Computed values

With r²SCAN, we obtain for CsMg$_{4}$SbAs$_{2}$ (P4/mmm) (+2% biaxial strain parallel to (100)) a hole effective mass m$_{h}$* harmonically averaged over directions of 0.422 mₑ, an energy relative to the unstrained structure of 4.383 meV/atom and a mean in-plane stress σ$_{∥}$ (positive = tensile) of 1.202 GPa.
With rev-vdW-DF2, we obtain for MgSn$_{3}$Zn$_{2}$O$_{6}$ (Cmm2) a hole effective mass m$_{h}$* harmonically averaged over directions of 0.934 mₑ.
With MGGAC, we obtain for HgPb$_{4}$S$_{3}$Se$_{2}$ (I4/mmm) a hole effective mass m$_{h}$* harmonically averaged over directions of 0.322 mₑ.
With r²SCAN, we obtain for Li$_{2}$SrPH (Cmcm) a hole effective mass m$_{h}$* harmonically averaged over directions of 0.475 mₑ.
Calculations on CH$_{3}$N$_{3}$O$_{2}$S (P$\bar{1}$) (+2% [001] uniaxial strain) with r2SCAN+D3(BJ) (remark: doubtful) yield a hole effective mass m$_{h}$* harmonically averaged over directions of 4.875 mₑ.
Calculations on CaSbO$_{3}$ (C2/m) (lattice fixed to that of SrSbO$_{3}$) with r²SCAN (remark: doubtful) yield a hole effective mass m$_{h}$* harmonically averaged over directions of 1.089 mₑ.
With LAK, we obtain for ordered LaTa$_{0.5}$Nb$_{0.5}$N$_{2}$O (Pm) (remark: doubtful) a hole effective mass m$_{h}$* harmonically averaged over directions of 1.532 mₑ.
With PBEsol, we obtain for Rb$_{2}$CdTiO$_{4}$ (I$\bar{4}$) (remark: doubtful) a hole effective mass m$_{h}$* harmonically averaged over directions of 3.447 mₑ.